Task: estimate the DFT-LDA result for Cu on the vanadium site in AlV₂C MAX phase (P6₃/mmc, no. 194) (1 in 16).
Answer: density of states N(E) averaged over approximately EF ± 0.4 eV 0.563 states/eV per atom

Q: What does DFT (PBEsol) give for the (100) GdOCl surface (P4/nmm, no. 129) (9.7 Å film)?
A: The IP is 5.65 eV.

Q: What does DFT (PBEsol) give for Ga on the Mn site in MnN (I4/mmm, no. 139) (1 in 16)?
A: The density of states N(E) averaged over approximately EF ± 0.4 eV is 0.515 states/eV per atom, the spin polarization near the Fermi level is -3.77 %, the net spin magnetic moment per cell is 3.267 Bohr magnetons and the largest single-site spin moment (m_max) is 2.828 Bohr magnetons.

Q: What does HSE06 hybrid DFT give for PdLaMg (P6̄2m, no. 189)?
A: The calculated band gap is 0.00 eV.

Task: estimate the r2SCAN meta-GGA result for Nb on the Ta site in WTaN (P4/nmm, no. 129) (1 in 8).
Answer: a-axis length 3.082 angstrom, unit-cell parameter c 7.851 angstrom, average distance from the impurity site to the 5 nearest atoms 2.233 angstrom and ΔV/V (per-atom volumes) 0.064 %

Q: What does r2SCAN meta-GGA give for Sn on the Ga site in Ga₄Pd₄Y₃ (C2/m, no. 12) (1 in 12)?
A: The a-axis length is 8.215 angstrom, the unit-cell parameter b is 14.28 angstrom, the unit-cell parameter c is 4.175 angstrom, the average distance from the impurity site to the 10 nearest atoms is 2.940 angstrom and the ΔV/V (per-atom volumes) is 1.313 %.

Task: estimate the r2SCAN meta-GGA result for a neutral As-on-Se antisite (site 1 of 2) in Y4AuAsSe2 (P2/m) (32-atom cell).
Answer: mean outward displacement of first-shell atoms from the defect site -0.049 angstrom and largest host-atom relaxation distance 0.054 angstrom

Q: What does HISS give for the (112̄0) Al₄Co₃ surface (R3m, no. 160) (5.4 Å film)?
A: The density of states N(E) averaged over approximately EF ± 0.2 eV is 0.201 states/eV per atom, the spin polarization near the Fermi level is 24.63 % and the largest single-site spin moment (m_max) is 1.973 Bohr magnetons.